Computed values

crystal  space group  case  method  remark  result
CuPt-ordered InGaSb2  R3m  (11-20) surface, 8.9 Å film  vdW-DF-cx  -  electron affinity 3.8 eV
Hf2CSn MAX phase  P63/mmc  -  WC  -  density of electronic states g(E) within roughly 0.4 eV on either side of the Fermi level 0.354 states/eV per atom
FeLiCs4Br8  No. 123  neutral V_Br (next to 1 Li), 28-atom cell  GGA-PBEsol  doubtful: the moment doesn't fit the electron count, so bands are partly filled on this k-mesh  cell spin magnetic moment 7.434 μ_B; largest on-site spin moment 3.136 μ_B
beta-sodium thioantimonate  -  -  r²SCAN  -  ⟨ε∞⟩ 4.366; polarization-averaged long-wavelength refractive index 2.090; Δn (ne − no) 0.000